DFT results

monoclinic Cu2RbCsBrCl3 (Cm) by PET-MAD-S 1.6 (machine-learned potential) (remark: without LO-TO splitting) -> highest phonon wavenumber at q = 0 (without LO–TO splitting) 234 cm-1
monoclinic AuGeAs2 (C2/m), +3% biaxial strain in the (100) plane by TM -> density of states within about 0.2 eV of the Fermi energy 0.307 states/eV per atom, Fermi velocity averaged over the Fermi surface 8.989 10⁵ m/s, E_strained − E_unstrained 17.16 meV atom⁻¹, mean biaxial stress (tension positive) 4.494 GPa